DFT results

formula & symmetry & theory & result & expt. \\
\hline
cubic InHf3N & Pm-3m, no. 221 & DFT (PBE) & density 12.30 g/cm³; cohesive energy 6.06 eV/atom; states at Fermi level 0.60 per eV per atom & - \\
monoclinic UO2(OH)2·H2O & Cm, no. 8 & r²SCAN+rVV10 & density 4.59 g/cm³; cohesive energy 4.84 eV/atom & UO3(H2O)2 (β, Pbca): density = 4.9 g/cm³ \\
NaAlGe & P4/nmm & DFT (PBE) & density 3.13 g/cm³; energy above competing phases -87 meV/atom; cohesive energy 2.94 eV/atom; states at Fermi level 0.18 per eV per atom & - \\
monoclinic PtFeNa3O5 & C2/m, no. 12 & r²SCAN+U & density 5.98 g/cm³; energy above competing phases 54 meV/atom & - \\